DFT (PBEsol) predicts that a (010)-oriented slab of In2Pd (approximately 7 Å in thickness, {100}-oriented in the parent tetragonal frame, gallium in place of the outermost indium) has a workfunction of 4.54 eV.